| crystal | symmetry | case | functional | remark | result |
|---|---|---|---|---|---|
| ScGe₂SbSe₅ | - | Bi_Se defect (next to 6 Ge) in a sheet, 20% Bi-doped | rSCAN | doubtful | work function φ 4.87 eV |
| yttrium tantalate(001) slab | P2₁, no. 4 | 5.4 Å thick layer | DFT (r2SCAN) | doubtful: it includes the strain energy of another functional's geometry | E_surf 1.93 J m⁻² |
| NiFe(112̄0) slab | P6̄m2, no. 187 | 6.2 Å thick layer | DFT (PBEsol) | - | DOS within ~0.2 eV of EF 1.066 states/eV per atom; spin polarization near the Fermi level -67.83 %; maximum local spin moment 2.952 μB |
| Cu₃Ni(111) slab | Pm3̄m, no. 221 | 6.1 Å thick layer | r2SCAN+rVV10 | doubtful: it includes the strain energy of another functional's geometry | E_surf 2.01 J m⁻² |